With r2SCAN on r2SCAN+rVV10 geometries, we obtain for a C atom (bonded to 3 H and N; one of 6 alike) of intact adsorbed HfCp(NMe2)3 on bare NiAl(110) (coverage 1.08 per nm²) a C Bader charge (ground state) of 0.26 e and a difference between the highest and lowest initial-state C 1s shifts of like atoms of 0.47 eV.
With ωB97X-D3(BJ), we obtain for gaseous WF3⁺ (singlet, cation of: tungsten trifluoride) (remark: a ground state's spin is unsure) a harmonic frequency ω_2 (of 6 modes, lowest first) of 125 cm⁻¹, a harmonic frequency ω_3 (of 6 modes, lowest first) of 170 cm⁻¹, a harmonic frequency ω_4 (of 6 modes, lowest first) of 766 cm⁻¹, a harmonic frequency ω_5 (of 6 modes, lowest first) of 785 cm⁻¹ and a harmonic frequency ω_6 (of 6 modes, lowest first) of 822 cm⁻¹.
Calculations on a Zn atom (bonded to 4 O at 1.92 to 2.03 Å) in amorphous multicomponent oxide with In, Ga and Zn cations in a mole ratio of 3:1:1 (quenched sample no. 1, free of defects) with r2SCAN with semicore states (remark: such values missed their lab check; a learned potential made the glass) yield a ⁶⁷Zn NQCC (C_Q) of 15.3 MHz.
Calculations on layered hexagonal (held flat) AlN with Yb on 33.3% of the cation sites (stress-free, one quasi-random Al32Yb16N48 cell) with HSE06 on r2SCAN+rVV10 geometries (remark: not checked against measurements; 4f levels left out) yield a ΔEv relative to wurtzite (anion alignment) of 1.20 eV and a conduction band minimum relative to that of the wurtzite phase, anion-aligned of -0.35 eV.
Calculations on a surface Ru atom (bonded to H, 6 Al and 4 Ru; level with the adsorbate-free surface's top heavy atom; one of 2 alike) beside reacted SiH3Cl (split into SiH (on Ru), 2 × H (on Ru) and Cl (on Al and Ru)) on pristine RuAl(110) (areal coverage of 1.00 per square nanometer) with r2SCAN on r2SCAN+rVV10 geometries (remark: other products may be lower) yield a Ru Bader charge (ground state) of -1.64 e and a q_Bader(Ru) with the core hole (hole charge included) of -1.50 e.
With B2GP-PLYP-D3(BJ)//ωB97X-D3(BJ), we obtain for the gas-phase ion-pair formation e⁻ + HfCp(NH2) → HfCp⁺ + NH2⁻ + e⁻ (remark: not checked against measurements; a ground state's spin is unsure) a 0 K thermochemical limit for the reaction of 9.82 eV.
Calculations on the reaction [C2H3O2]* + Mo(C6H6)2 → [C2H3O2]Mo(C6H6)* + C6H6 at a full inhibitor layer of acetic acid (bound by AcOH + OH* → C2H3O2* + H2O; 5.4 per nm²) on amorphous Al2O3 with 7.2 OH per nm² (1.11 nm² cell, gas at 10 Pa) with transition-state theory on r2SCAN+rVV10 (remark: not checked against measurements; a structure isn't fully relaxed; from a constrained structure, not a true saddle; one patch of a glass that a learned potential made; the reference layer relaxed to a lower form; the slab has a lower form; with estimated vibrations) yield a log10 of net reaction events per site per second at 150 °C, disregarding competing reactions of -13.0, a log10 of net reaction events per site per second at 250 °C, disregarding competing reactions of -9.9 and a log10 of net reaction events per site per second at 350 °C, disregarding competing reactions of -8.0.
Calculations on an adlayer of acac on Si-terminated NiSi2(111) (1.15 nm² cell, acac: acetylacetonate) with rev-vdW-DF2 (remark: the surface itself rearranges; a forced packing, past saturation) yield a work function at a coverage of 6.1 per nm² of 4.82 eV and a layer-averaged Bader charge of the adsorbates at a surface density of 6.1 nm⁻² of -0.87 e.
Calculations on a surface Hf atom (bonded to 3 O and 4 F, and to N of the adsorbate; 2.7 Å below the adsorbate-free surface's top heavy atom) beside intact adsorbed aniline on HfO2 (amorphous, 6.7 surface F per nm²) (areal coverage of 0.84 per square nanometer) with PBEsol ΔSCF on r2SCAN+rVV10 geometries (remark: its lab check passed, but had no case like this; one small patch, and a learned potential made the glass; the surface is metastable, as it has a lower form; less sure for a transition metal in a compound) yield a ΔBE(Hf 4f7/2) vs. the substrate peak of 0.71 eV.
Calculations on an In atom (bonded to 5 O; 2.51 Å from the defect) at interstitial H (charge -1; as a hydroxyl; nearest metals In at 2.5 Å, Ga at 2.6 Å, Ga at 2.7 Å, In at 2.8 Å and Ga at 2.9 Å) in non-crystalline InGaZnO4 with HSE06 on r2SCAN geometries (remark: such values missed their lab check, which had only other elements; a learned potential made the glass; metals trap two of the electrons, and in HSE06 such forms are almost never as stable as charge +1) yield a QCC C_Q for In-115 of 321 MHz.
With PBEsol, we obtain for C on Si's site in YSi [Cmcm] (remark: not checked against measurements) a formation energy relative to the most stable C site in the extreme Y-rich limit, where a native defect has zero formation energy of 0.00 eV, a formation energy relative to the most stable C site in the extreme Si-rich limit, where a native defect has zero formation energy of 2.60 eV and a relative formation energy of C (most stable site = 0) at chemical potentials midway between the two limits of 0.81 eV.
Calculations on the band of the bend of OH bonded to three In (the lower in wavenumber of 2 such; one mode per cell) at the reacting site after the step O-H* + MoO2Cl2 → O-MoO2Cl* + HCl on bixbyite In2O3(111) hydroxylated to 3.4 bridging OH groups per nm² (cell covering 1.8 square nanometres) with rev-vdW-DF2 (remark: not checked against measurements; the product may have lower forms) yield an out-of-plane IR intensity per cell of 2.6 km/mol.
Calculations on a Xe atom (in FXe; bonded to F, and to C of the surface) of reacted XeF2 (split into CH3FXe (with CH3 from the slab, with no bond to the surface) and F (on Si)) on α-cristobalite SiO2(101) with 4.9 Si-CH3 per nm² (coverage 0.61 per nm²) with r2SCAN ΔSCF on r2SCAN+rVV10 geometries (remark: not checked against measurements; other products may be lower) yield a Xe 3d5/2 XPS peak shift in binding energy, referenced to Xe with 2 bonded F neighbours in XeF2 vapour of -2.86 eV, an initial-state contribution to the Xe 3d5/2 core-level shift relative to Xe bonded to 2 F in gas-phase XeF2 of -1.84 eV and a Xe 3d5/2 final-state shift (screening part only) vs. Xe bonded to 2 F in XeF2(g) of -1.02 eV.
With CCSD(T)//ωB97X-D3(BJ), we obtain for the F-loss channel forming CCl2Br⁻ in DEA to gaseous CFCl2Br (remark: not checked against measurements) a 0 K thermochemical limit for the reaction of 2.28 eV.
With r2SCAN with semicore states, we obtain for an In atom (bonded to 5 O at 2.03 to 2.19 Å) in amorphous multicomponent oxide with In, Ga and Zn cations in a mole ratio of 10:1:1 (quenched sample no. 3, free of defects) (remark: such values missed their lab check, which had only other elements; a learned potential made the glass) a QCC C_Q for In-115 of 293 MHz.
Calculations on CH3CH2CH2CH3(ads) → CH3CH2CH2CH2(ads) + H(ads) on the Ir(111) surface with RPBE//rev-vdW-DF2 (remark: not checked against measurements) yield a reaction energy E_rxn, non-interacting separate adsorbates of 0.15 eV.